Simulation summary

rev-vdW-DF2 run on elementary step CCHCH2CO* + * → CCHCHCO* + H* on Ru(0001) finished: C–H distance in the transition state, breaking bond = 1.52 Å, imaginary frequency of the transition state (magnitude, rigid slab) = 833 cm^-1, Bader charge on the adsorbate in the transition state (net) = -1.08 e, zero-point energy contribution to the forward activation barrier = -0.13 eV
DFT (r2SCAN) run on cubic ruthenium monosilicide (Pm-3m), interstitial oxygen, in equilibrium with O2 at 1 bar, compound phases excluded (remark: not checked against measurements) finished: log10 of the equilibrium concentration of dissolved O in atoms per host atom at 100 °C = -26.8, log10 of the equilibrium concentration of dissolved O in atoms per host atom at 400 °C = -16.6, log10 of the equilibrium concentration of dissolved O in atoms per host atom at 800 °C = -11.8
PBE0-D3(BJ) run on gaseous [Sn(OtBu)2]2 finished: dipole moment μ = 0.02 D, E_HOMO = -5.94 eV, calculated HOMO–LUMO gap = 5.09 eV, ZPE = 1318.3 kJ/mol, S°_298 = 807 J/(mol K), harmonic vibrational frequency of the most intense IR band = 1227 cm^-1
scalar-relativistic r²SCAN run on isolated S⁰–Tl⁰ atom pair, positive sign corresponds to δ+ on Tl, lowest electronic state obtained finished: permanent dipole moment (PDM) at R = 0.7 Å = -1.29 D, permanent dipole moment (PDM) at R = 0.8 Å = 0.67 D, permanent dipole moment (PDM) at R = 0.9 Å = 0.92 D, permanent dipole moment (PDM) at R = 1 Å = 0.74 D, permanent dipole moment (PDM) at R = 1.1 Å = 0.54 D, permanent dipole moment (PDM) at R = 1.2 Å = 0.43 D